Computed values

| crystal | symmetry | theory | remark | formation energy from the elements [eV/atom] |
|---|---|---|---|---|
| Ir3 V1 | Pm-3m | HSE | doubtful: it includes the strain energy of another functional's geometry | -0.59 |
| RbAg2Cl3 | Immm | r²SCAN+D3(BJ) | - | -1.19 |